Computed values

DFT-HSE06 gives aluminum substituting for silicon complexed with aluminum substituting for silicon in 4H-SiC (4H polytype, charge -1, spin 1/2, on the hexagonal site of Si and the hexagonal site of Si, about Cs symmetry, nucleus: C with 4 Si at 1.88 to 1.89 Å, 3.0 Å from the atom with the most spin, mean of 2 alike) a principal ¹³C hyperfine coupling constant of smallest magnitude of -0.76 MHz, an intermediate-magnitude principal value of the ¹³C hyperfine tensor of -1.35 MHz, a ¹³C hyperfine principal value A_zz (largest in magnitude) of 6.15 MHz and a core spin-polarisation contribution to the ¹³C Fermi contact term of -2.61 MHz. DFT-HSE06 gives magnesium on a lattice site complexed with germanium on a lattice site in diamond (C) (charge -1, spin 1/2, about Cs symmetry, nucleus: C with 3 C at 1.45 to 1.53 Å and 1 Mg at 1.84 Å, 2.25 Å from the atom with the most spin) a principal ¹³C hyperfine coupling constant of smallest magnitude of 90.7 MHz, an intermediate-magnitude principal value of the ¹³C hyperfine tensor of 91.8 MHz, a ¹³C hyperfine principal value A_zz (largest in magnitude) of 210 MHz and a core spin-polarisation contribution to the ¹³C Fermi contact term of -46.8 MHz.